Computed values

Mg2 Te3 Zn1 in Cc, No. 9; G0W0 from HSE06; minimum direct energy gap Eg from HSE06-based G₀W₀ 3.63 eV; Eg^dir − Eg (HSE06+G0W0) 0.00 eV
Li1 Mn1 O4 P1 in Cc, No. 9; r2SCAN+U; largest atom-resolved magnetic moment 4.13 μ_B; μ_0M_s 0.00 T; energy gain of the FM state over the most stable alternative spin configuration -3 meV per magnetic atom [experimental value: Li1 Mn1 O4 P1 (olivine, Pnma): ordered moment = 5.2 μB (for Mn, neutron diffraction)]